First-principles data

As2PTe3 in Cm / rVV10 / ΔH_mix relative to AsTe (P3̄m1) and PTe (P3̄m1): -1.663 meV/atom